At the r²SCAN ΔSCF on r²SCAN+rVV10 geometries level, a surface O atom (bonded to Si, and to Cr of the adsorbate; 0.1 Å above the adsorbate-free surface's top heavy atom) beside the adsorbed product of the step O-CrO2Cl* + H2O → O-CrO2(OH)* + HCl (earlier: CrO2Cl2 binds at O-H and loses Cl as HCl) on α-cristobalite SiO2(101) with 4.9 single silanols per nm² (coverage 0.61 per nm²) (remark: its lab check passed, but had no case like this; the product may have lower forms) shows a core-level O 1s binding energy (from the vacuum level of the adsorbate-free surface, calibrated to one measured line) of 537.60 eV, a core-level O 1s binding-energy shift (relative to the substrate's own line) of -0.37 eV, an initial-state part of the O 1s shift (relative to the substrate's own line) of 0.44 eV and a final-state (screening) part of the O 1s shift (relative to the substrate's own line) of -0.81 eV.
At the r²SCAN ΔSCF on r²SCAN+rVV10 geometries level, a surface O atom (bonded to 3 Al, and to Ta of the adsorbate; level with the adsorbate-free surface's top heavy atom; one of 3 alike) beside intact adsorbed TaF5 on bare, unpassivated (0001) surface of the α polymorph of Al2O3 (coverage 0.73 per nm²) (remark: its lab check passed, but had no case like this) shows a core-level O 1s binding energy (from the vacuum level of the adsorbate-free surface, calibrated to one measured line) of 536.40 eV, a core-level O 1s binding-energy shift (relative to the substrate's own line) of 1.07 eV, an initial-state part of the O 1s shift (relative to the substrate's own line) of 1.08 eV and a final-state (screening) part of the O 1s shift (relative to the substrate's own line) of -0.01 eV.
According to r²SCAN ΔSCF on r²SCAN+rVV10 geometries, a surface O atom (bonded to 2 Hf; level with the adsorbate-free surface's top heavy atom) beside intact adsorbed SiMe3Cl on bare monoclinic HfO2(001) (coverage 0.95 per nm²) (remark: its lab check passed, but had no case like this; the surface is metastable, as it has a lower form; at best metastable, as a reacted form is lower; a bond of the surface opens) has a core-level O 1s binding energy (from the vacuum level of the adsorbate-free surface, calibrated to one measured line) of 534.94 eV, a core-level O 1s binding-energy shift (relative to the substrate's own line) of -1.10 eV, an initial-state part of the O 1s shift (relative to the substrate's own line) of -1.10 eV and a final-state (screening) part of the O 1s shift (relative to the substrate's own line) of 0.00 eV.
According to PBEsol ΔSCF on r²SCAN+rVV10 geometries, an O atom (bonded to Ru, and to Ti of the surface; one of 2 alike) of intact adsorbed RuO4 on TiO2(101) (anatase, clean surface) (coverage 0.86 per nm²) (remark: its lab check passed, but had no case like this; less sure, as electrons probably drifted into a level that the hole pulls down) has a core-level O 1s binding energy (from the vacuum level of the adsorbate-free surface, calibrated to one measured line) of 537.99 eV and a core-level O 1s binding-energy shift (relative to the substrate's own line) of 2.32 eV.
According to r²SCAN ΔSCF on r²SCAN+rVV10 geometries, an O atom (in C12H10Co2O6; bonded to C, and to Zr of the surface) of reacted dicobalt hexacarbonyl tert-butylacetylene (rearranged) on (-111)-oriented monoclinic ZrO2 after surface hydroxylation (4.5 × 10¹⁴ OH/cm² in bridging sites) (coverage 0.75 per nm²) (remark: its lab check passed, but had no case like this; other products may be lower) has a core-level O 1s binding energy (from the vacuum level of the adsorbate-free surface, calibrated to one measured line) of 536.35 eV, a core-level O 1s binding-energy shift (relative to the substrate's own line) of 1.69 eV, an initial-state part of the O 1s shift (relative to the substrate's own line) of 1.31 eV and a final-state (screening) part of the O 1s shift (relative to the substrate's own line) of 0.38 eV.
According to r²SCAN ΔSCF on r²SCAN+rVV10 geometries, an O atom (in CHO2; bonded to C, and to Zn of the surface; one of 2 alike) of reacted HCOOH (split into CHO2 (on Zn) and H (on O)) on bare wurtzite ZnO(10-10) (coverage 0.75 per nm²) (remark: other products may be lower) has a core-level O 1s binding energy (from the vacuum level of the adsorbate-free surface, calibrated to one measured line) of 537.33 eV, a core-level O 1s binding-energy shift (relative to the substrate's own line) of 1.86 eV, an initial-state part of the O 1s shift (relative to the substrate's own line) of 0.37 eV and a final-state (screening) part of the O 1s shift (relative to the substrate's own line) of 1.49 eV.